{"formula": "rhombohedral Y4Rh3", "sg": "R-3m", "xc": "DFT-r2SCAN", "volume [Å^3/atom]": 22.5}
{"formula": "C40 TaSi2", "xc": "DFT-r2SCAN", "electronic density of states at the Fermi level N(EF) [per eV per atom]": 0.31}